With DFT (r2SCAN), we obtain for the (311) surface of alpha-Sn (Fd-3m) (7.9 Å film, hydrogen-capped) a valence band maximum below the vacuum level of 5.0 eV.
Calculations on a (001) thin film of BaMgS2 (about 9 Å thick (on the ordered crystal's own axes), with Ca for the outermost Ba) with DFT (PBEsol) yield a valence band maximum below the vacuum level of 5.1 eV.
With hybrid DFT (HSE06), we obtain for monoclinic BaTiO3(010) (#15) (10.8 Å film) a valence band maximum below the vacuum level of 6.5 eV.
With DFT (r2SCAN), we obtain for orthorhombic Cd2HgS3(100) (#36) (18.6 Å film) a valence band maximum below the vacuum level of 6.0 eV.
With vdW-DF2, we obtain for tetragonal BeZn3S4(100) (#121) (5.2 Å film) a valence band maximum below the vacuum level of 6.5 eV.
With DFT (r2SCAN), we obtain for a bromine dopant on a chlorine site (BrCl) in a sheet of CdClI (1 in 12) a valence band maximum below the vacuum level of 6.8 eV.
Calculations on hexagonal K3Bi(0001) (#194) (21.7 Å film) with DFT-LDA yield a valence band maximum below the vacuum level of 1.8 eV.
With HSE03, we obtain for rhombohedral MgCd2Zn2Se5(11-20) (#160) (4.1 Å film) a valence band maximum below the vacuum level of 6.4 eV.
With rev-vdW-DF2, we obtain for orthorhombic ordered InP0.5As0.5(110) (#31) (8.2 Å film) a valence band maximum below the vacuum level of 5.0 eV.
With HSEsol, we obtain for orthorhombic Gd2ZrO5(001) (#63) (5.4 Å film) a valence band maximum below the vacuum level of 4.8 eV.
With HSEsol, we obtain for a tellurium dopant on a sulfur site (TeS) in a sheet of NbS2H (1 in 18) (remark: doubtful) a valence band maximum below the vacuum level of 7.1 eV.
With TM, we obtain for monoclinic Ga5P2As2Sb(100) (#5) (13.4 Å film) a valence band maximum below the vacuum level of 4.8 eV.
With DFT (PBEsol), we obtain for monoclinic Mg2ZnTe3(010) (#9) (6.7 Å film) a valence band maximum below the vacuum level of 5.7 eV.
Calculations on the (010) surface of InAl2AsSb2 (Imm2) (12.9 Å film) with hybrid DFT (HSE06) yield a valence band maximum below the vacuum level of 5.3 eV.
Calculations on chalcopyrite CuBSe2(110) (#122) (5.6 Å film) with WC yield a valence band maximum below the vacuum level of 5.4 eV.
With rev-vdW-DF2, we obtain for a two-dimensional (2D) nanosheet of hexagonal ordered In0.5Ga0.5S (#186) (1 layer) (remark: doubtful) a valence band maximum below the vacuum level of 6.7 eV.
Calculations on a strontium dopant on a calcium site (SrCa) in a sheet of CaHI (12.5% Sr) with DFT-LDA yield a valence band maximum below the vacuum level of 6.6 eV.
With revTPSS, we obtain for tetragonal MgGeN2(110) (#122) (6.6 Å film) a valence band maximum below the vacuum level of 5.3 eV.
Calculations on trigonal HgAs2(11-20) (#164) (9.2 Å film) with DFT (PBEsol) yield a valence band maximum below the vacuum level of 4.7 eV.
Calculations on a neutral missing selenium atom (VSe) (site 1 of 2) in a sheet of HBiSe2O6 (30-atom cell) with DFT (r2SCAN) (remark: doubtful) yield a valence band maximum below the vacuum level of 6.0 eV.
Calculations on tetragonal double perovskite Sr2ZnWO6(100) (11.1 Å film) with DFT-LDA yield a valence band maximum below the vacuum level of 5.5 eV.
With r2SCAN+D3(BJ), we obtain for orthorhombic Ca2MgO3(100) (#71) (9.7 Å film) a valence band maximum below the vacuum level of 3.9 eV.
With DFT (r2SCAN), we obtain for monoclinic Pb5CdSe6(010) (#12) (12.8 Å film) a valence band maximum below the vacuum level of 4.8 eV.
With PBEsol+SOC, we obtain for a two-dimensional (2D) nanosheet of rhombohedral Li2IrCl6 (#148) (1 layer) (remark: doubtful) a valence band maximum below the vacuum level of 6.9 eV.
With r2SCAN+rVV10, we obtain for a two-dimensional (2D) nanosheet of orthorhombic GeO (#44) (2 layers) a valence band maximum below the vacuum level of 6.0 eV.
Calculations on monoclinic Pb3SnS4(010) (#11) (6.2 Å film) with hybrid DFT (HSE06) yield a valence band maximum below the vacuum level of 4.8 eV.
Calculations on orthorhombic LaCrSe3(010) (#62) (3.9 Å film) with hybrid DFT (HSE06) yield a valence band maximum below the vacuum level of 5.7 eV.
Calculations on orthorhombic Fr4RbBr5(100) (#71) (10.2 Å film) with DFT (r2SCAN) yield a valence band maximum below the vacuum level of 5.5 eV.
Calculations on a two-dimensional (2D) nanosheet of monoclinic ordered HfS1.75Se0.25 (#8) (1 layer) with MS0 yield a valence band maximum below the vacuum level of 6.5 eV.
With hybrid DFT (HSE06), we obtain for triclinic ordered In0.5Al0.5Se(010) (#2) (20.2 Å film) a valence band maximum below the vacuum level of 5.3 eV.
Calculations on a bismuth dopant on a platinum site (BiPt) (next to 3 Se and 3 Te) in a sheet of Pt3Se4Te2 (1 in 9) with DFT-LDA (remark: doubtful) yield a valence band maximum below the vacuum level of 5.0 eV.
Calculations on tetragonal CsPbCl2Br(100) (#127) (7.7 Å film) with N12-SX yield a valence band maximum below the vacuum level of 6.4 eV.